Simulation summary

* α-germanium selenide, vanadium-on-germanium substitution: r²SCAN+rVV10 (remark: this charge state isn't settled) V–Se nearest-neighbour bond length for charge -1 2.55 Å, off-centre displacement of the V atom at charge -1 0.87 Å
* MgZn3Se4 [P-43m], vanadium (V, which isn't a vacancy) on Zn's site, an ordered alloy: HSE06 hybrid DFT V–Se nearest-neighbour bond length for charge +1 2.44 Å, off-centre displacement of the V atom at charge +1 0.01 Å, V–Se nearest-neighbour bond length for charge 0 2.53 Å, off-centre displacement of the V atom at charge 0 0.13 Å